First-principles data

Compound, Space group, Functional, Result, measured
monoclinic In2Se3 (indium sesquiselenide), Cc, DFT-HSE06, computed Eg^dir 1.48 eV; computed E_gap with SO coupling 1.42 eV, In2Se3 (phase not stated): smallest direct gap = 1.42 eV (direct); In2Se3 (α): band gap = 1.35 eV
tetragonal SnSr4NaSe4, I-4, DFT-HSE06, computed Eg^dir 1.72 eV; computed E_gap with SO coupling 1.70 eV, -
tetragonal Sn6TiO8, I-4, DFT-HSE06, computed Eg^dir 2.90 eV, -
YWSbO6, P2/c, DFT-HSE06, computed Eg^dir 4.14 eV, -
Ga2Al2Sb3As, P-4m2, r2SCAN+rVV10, computed Eg^dir 0.70 eV, -
orthorhombic HgMg2As2, Ibca, DFT-HSE06, computed Eg^dir 0.83 eV; computed E_gap with SO coupling 0.56 eV, -
monoclinic VTaTi3O11, P21/m, DFT-HSE06, computed Eg^dir 2.84 eV; computed E_gap with SO coupling 2.14 eV, -
tetragonal PaLuO4, I41/amd, DFT-HSE06, computed Eg^dir 4.50 eV, -